Simulation summary

| compound | case | theory | remark | proportion of carriers residing in layer 1 from the bottom for a total sheet electron density of 1×10¹³ cm⁻² | proportion of carriers residing in layer 2 from the bottom for a total sheet electron density of 1×10¹³ cm⁻² | proportion of carriers residing in layer 3 from the bottom for a total sheet electron density of 1×10¹³ cm⁻² | proportion of carriers residing in layer 1 from the bottom for a total sheet electron density of 3×10¹³ cm⁻² | proportion of carriers residing in layer 2 from the bottom for a total sheet electron density of 3×10¹³ cm⁻² | proportion of carriers residing in layer 3 from the bottom for a total sheet electron density of 3×10¹³ cm⁻² |
|---|---|---|---|---|---|---|---|---|---|
| a 3-layer stack of WS2 in AbA CaC AbA stacking | sites lettered from the bottom, anions in capitals, doped by two symmetric gates, carriers at 300 K, atoms held fixed | rev-vdW-DF2 | not checked against measurements | 0.24 | 0.52 | 0.24 | 0.27 | 0.45 | 0.27 |